Calculated properties

Calculations on interstitial Co in 4H-SiC (4H polytype, charge state +1, spin S = 2/2, scattering by free carriers excluded, 1·10²⁰ defects per cm³, orientationally averaged) with r2SCAN + T-matrix and Boltzmann transport (remark: this method missed its lab check on dopants that give free carriers; the defect's scattering is probably a little low; leaves out scattering by the defect's spin or reorientation) yield a reduction of the lattice thermal conductivity at 300 K of 55 % and an added thermal resistivity at 300 K of 2.9 m K/kW. Calculations on As replacing O in sapphire (Al2O3) (charge state 0, 1 unpaired electron, defect density 1e20 cm⁻³, isotropic average) with PBEsol (partly with r2SCAN force constants) + T-matrix and Boltzmann transport (remark: the same calculation in r2SCAN missed its lab check; leaves out scattering by the defect's spin or reorientation) yield a reduction of the lattice thermal conductivity at 300 K of 34 % and an added thermal resistivity at 300 K of 14 m K/kW. Calculations on Cr on a lattice site in diamond (C) (q = -1, S = 1/2, n_def = 1 × 10²⁰ cm⁻³, no scattering by free electrons or holes) with r2SCAN + T-matrix and Boltzmann transport (remark: this method missed its lab check on dopants that give free carriers; leaves out scattering by the defect's spin or reorientation; rough, as its electronic state depends on the k-points) yield a reduction of the lattice thermal conductivity at 300 K of 75 % and an added thermal resistivity at 300 K of 1.3 m K/kW. Calculations on Pt replacing Zn in wurtzite ZnO (charge -1, 1 unpaired electron, off-site Pt, no free-carrier scattering, 1×10²⁰ cm⁻³, direction-averaged) with HSE06 (partly with r2SCAN force constants) + T-matrix and Boltzmann transport (remark: the same calculation in r2SCAN missed its lab check on dopants that give free carriers; the defect's scattering is probably a little low; leaves out scattering by the defect's spin or reorientation) yield a reduction of the lattice thermal conductivity at 300 K of 57 % and an added thermal resistivity at 300 K of 24 m K/kW.